Formula	Symmetry	Functional	Real permittivity ε′ at 633 nm	Imaginary part of the dielectric function at 633 nm
Ga1 Nb1 Ni1	#187	DFT (r2SCAN)	7.7	27
As1 Ca1 Ge1	#129	DFT (r2SCAN)	9.3	10
Cu2 Ga1 In1 Ni2 Ti2	#115	DFT (r2SCAN)	6.5	14
Ta6Nb5Pt	Immm	DFT (r2SCAN)	-7.9	22
Ca1 Sn1	#63	DFT (r2SCAN)	17	15
Al1 Pd3 Sr2 Zn4	#115	DFT (r2SCAN)	-12	12
Ba1 Ga1 Ru1 Zn2	#123	DFT (r2SCAN)	7.9	8.4
Cu3 Hf2 Pt1	#99	DFT (r2SCAN)	10	17
La5 Rh1 Sn2	#55	DFT (r2SCAN)	2.0	17
Cu1 La1 Si1	#194	DFT (r2SCAN)	2.8	13
Ir1 Ti1	#38	DFT (r2SCAN)	7.6	26
Mg4 Sr1 Zn1	#51	DFT (r2SCAN)	-20	21